Calculated properties

r2SCAN+rVV10 run on amorphous phase of ZnSnO3, reaction Zn-O + H2 → Zn-H + H-O of one molecule with one Zn-O bond, in the reacted configuration of a chosen 2.07 Å Zn–O bond whose attacked Zn is bonded to 4 O and whose leaving O is bonded to 3 Zn and 1 Sn at 80°, 109° and 125° to it (remark: a learned potential made the glass; other bonds change too; reducing the cations instead may be far more favourable) finished: net Bader charge of the zinc atom under attack = 1.25 e, partial charge (Bader) on the leaving O = -1.28 e, Bader charge q of the attacking H from the incoming molecule = -0.34 e, Bader effective charge of the H atom that undergoes transfer = 0.59 e
RPBE//rev-vdW-DF2 run on the reaction Mo(C6H6)2* → Mo(cyclo[CCHCHCHCHCH])(C6H6)* + H* on Si-terminated tetragonal MoSi2(112) precovered with 4.8 H per nm², 1.65 nm² cell (remark: the surface itself rearranges; any barrier to entering the layer is left out) finished: TS energy vs. gas-phase reactant = 1.82 eV
PBEsol on r2SCAN+rVV10 geometries run on metal-ferroelectric-metal stack of (111)-oriented Pca2_1 Hf0.5Zr0.5O2 and Pt(111) electrodes at zero bias, 6 cation planes thick, ordered alloy, fcc Pt strained to fit the film, abrupt single-domain model, polarization counted from cubic fluorite, polarized from bottom to top, with one O vacancy just under cation plane 6 from the bottom (by its place in the cubic fluorite), on a site that is threefold in the bulk, one per 45 Å², neutral cell (remark: not checked against measurements; an electrode reconstructed; the vacancy moved to another sort of site, and these values are for that one) finished: uncorrected energy cost of creating a vacancy, taking O2 at 0 K as the reference state = 2.60 eV
r2SCAN+rVV10 run on Na-B co-doped wurtzite ZnO with 8.33% Na and 8.33% B on the cation sites, stress-free, Zn40Na4B4O48 SQS supercell, one configuration finished: mean Z*_⊥(O), perpendicular to c = -1.98 e, mean Born effective charge of oxygen parallel to the c axis = -2.07 e
rev-vdW-DF2 on r2SCAN+rVV10 geometries run on amorphous Y2Si2O7, one H2 molecule (remark: not checked against measurements; a learned potential made the glass; in some cells a lower path may be missing) finished: median permeation activation energy E_P (5 cells, maximum along the most favorable pathway through the glass, measured from the free gas) = 1.45 eV, median diffusion barrier over 5 cells (highest point on the lowest-barrier path through the glass, relative to the lowest-energy site) = 1.56 eV
ωB97M-V//ωB97X-D3(BJ) run on gaseous Cr(CO)3(CNMe), name: tricarbonyl(methyl isocyanide)chromium (remark: not checked against measurements; a ground state's spin is unsure) finished: adiabatic ionization energy (AIE) = 5.46 eV
r2SCAN+rVV10 run on borosilicate glass with an atomic ratio B:Si = 4:15 (modeled as Si30B8O72), reaction B-O + HCl → B-Cl + H-O of one molecule with one B-O bond, reaction at the bond whose TS lies lowest of those examined (remark: barely checked against measurements; the glass is a bond-switching model; probably about 0.2 eV too low, to judge by coupled cluster on molecules; the attacked bond doesn't fully break) finished: ΔE‡ relative to the molecule's lowest minimum beside the bond = 0.88 eV
DFT (r2SCAN) run on Mo [Im-3m, #229], freestanding 4.91-nm-thick (110)-oriented thin film, 22-layer slab (remark: not checked against measurements) finished: formation energy per atom relative to the parent bulk crystal at 0 K = 0.122 eV/atom, energy relative to bulk, normalised to the nominal surface area (T = 0 K) = 3.05 J m⁻²
DFT (r2SCAN) run on amorphous In-Ga-Zn oxide (In:Ga:Zn = 3:1:1), In atom (bonded to 6 O; 2.63 Å from the defect) at interstitial H (charge +1; as a hydroxyl; nearest metals In at 2.5 Å, Ga at 2.6 Å, Zn at 2.6 Å, In at 2.6 Å and In at 2.7 Å) (remark: not checked against measurements; a learned potential made the glass; without the cell's charged background, about 0.2 eV higher per unit of positive charge; with the core hole its sign may differ) finished: In 1s binding energy shift without final-state effects, relative to the In average in the defect-free film = -0.11 eV, initial-state In 1s core-level binding energy shift relative to the same atom in the defect-free structure = 0.20 eV
DFT-PBEsol run on polar orthorhombic (space group No. 29) Hf0.5Zr0.5O2 co-substituted with Gd (6.25% of cation sites) and Si (3.12% of cation sites) plus compensating O-site vacancies (1.56% of O sites), at zero stress, single quasirandom Zr15Hf14Gd2SiO63 supercell without domain walls, tensor axes: 1 long axis, 3 along P (P = 0 in fluorite) (remark: not checked against measurements) finished: piezoelectric strain constant d33 = -0.6 pm/V, piezoelectric strain constant d31 = -0.5 pm/V, piezoelectric strain constant d32 = -2.1 pm/V, piezoelectric strain constant d15 = 2.5 pm/V, piezoelectric strain constant d24 = 14.0 pm/V, piezoelectric strain coefficient d33,f of a laterally clamped film, along c = -1.50 pm/V
r2SCAN on r2SCAN+rVV10 geometries run on hydroxyl-terminated wurtzite ZnO(0001) with bridging OH at a surface density of 5.6 nm⁻², C atom (in C4H10Ga; bonded to 2 H, C and Ga; one of 2 alike) of reacted GaEt3 (split into C4H10Ga (on O) and C2H5 (on Zn)), coverage 0.92 × 10¹⁴ cm⁻² (remark: the slab has an unscreened polarization field; other products may be lower) finished: Bader charge on C in the ground state = -0.32 e, atoms-in-molecules (AIM) charge on C with the core vacancy present and its charge counted = -1.16 e, change in adsorbate Bader electron population from the ground state to the core-hole state (overestimates electron transfer) = 0.21, difference between the highest and lowest initial-state C 1s shifts of like atoms = 0.08 eV
DFT (r2SCAN) run on molybdenum nitride MoN [Pnma, #62], Sn in solid solution, element-rich limits at μ_i = μ_i(pure element) or where a vacancy formation energy reaches zero, other compounds neglected (remark: this method missed its lab check; the perfect host can distort, which makes this less sure; this route is in doubt) finished: Q (V_Mo mechanism, equilibrium, Mo-rich, from the most stable site) = 2.88 eV, Q (V_Mo mechanism, equilibrium, N-rich, from the most stable site) = 1.86 eV
RPBE//r2SCAN+rVV10 run on bixbyite In2O3(111) with a bridging hydroxyl coverage of 3.4 OH/nm², reaction OH* + aniline → NHPh* + H2O (surface group's replacement), 1.78 nm² surface cell (remark: not checked against measurements; a higher saddle may lie on the way; the path ends above the lowest product, and the step's own rise may be far lower; the product isn't quite the equation's) finished: ΔE‡_overall, largest rise from any state to a subsequent one, desorption step included = 0.84 eV
a mean-field microkinetic model on rev-vdW-DF2 (worse than guessing on published processes) run on Ir(C2H4)2Cp/N2H4 thermal ALD process for Ir on Ir(100), doses: 10 Pa for 2 s then 100 Pa for 10 s, with 5 s purges (remark: this model missed its lab check; the model has no sink for the precursor's carbon, so any that stays limits growth; self-limited growth) finished: net number of Ir atoms deposited per unit area per cycle at 400 °C = 1.4 atoms/nm²
harmonic transition-state theory on RPBE//rev-vdW-DF2 run on reaction SiN(CH3)2* + H* → HN(CH3)2* + Si* on Ni/Si-terminated NiSi(010) (axes b < a < c) (remark: the saddle is only one stage's, and another may be higher; DFT didn't follow the whole path) finished: 200 °C forward rate constant per site at unit coverages, log10(k/s⁻¹) = -2.0, 300 °C forward rate constant per site at unit coverages, log10(k/s⁻¹) = 0.8, 400 °C forward rate constant per site at unit coverages, log10(k/s⁻¹) = 2.7, log10 of the backward rate constant in site⁻¹ s⁻¹ at 300 °C and unit coverages = 2.2
LAK ΔSCF on r2SCAN geometries run on indium gallium oxide (amorphous, 1 In per 1 Ga), O atom (neighbours Ga at 1.91 Å (which has 4 O), Ga at 1.95 Å (4 O), Ga at 2.05 Å (5 O), Ga at 2.23 Å (5 O); 2.84 Å from the defect) at an O vacancy with one H 2.1 Å away (charge -1; as H on metal; the missing O was bonded to 3 Ga; the metals nearest to the vacant site are Ga at 1.7 Å, In at 1.7 Å, Ga at 2.7 Å, Ga at 3.3 Å and Ga at 3.4 Å) (remark: not checked against measurements; a learned potential made the glass; metals trap two of the electrons, and in HSE06 such forms are almost never as stable as charge +1; includes a lasting rearrangement of the glass; without the cell's charged background, about 0.2 eV higher per unit of positive charge) finished: O 1s binding energy relative to the average for oxygen in the defect-free film = 1.27 eV